Nb2RuB2 (space group P4/mnc), C substituting for B, 1 in 16 | BEEF-vdW (remark: doubtful: it includes the strain energy of another functional's geometry) | substitution energy: 1.4 eV